Calculated properties

Q: What does PET-OMat-S (machine-learned potential) give for MgHg3Te4 (P-43m)?
A: The ΔE_f is -0.3 eV atom⁻¹.

Task: estimate the DFT-r2SCAN result for CaCu2O3 (Pmmn) (remark: doubtful: it includes the strain energy of another functional's geometry).
Answer: ΔE_f -1.6 eV atom⁻¹

Q: What does DFT-PBEsol give for magnesioferrite (Fe2MgO4) (remark: not the ground state)?
A: The ΔE_f is -1.6 eV atom⁻¹.
In the lab, Fe2MgO4 (Fd-3m) shows a formation enthalpy of -1427.7 kJ/mol (298 K).

Q: What does SCAN give for CoNi3Sn2V2 (Pn-3m) (remark: doubtful: it includes the strain energy of another functional's geometry)?
A: The ΔE_f is -0.1 eV atom⁻¹.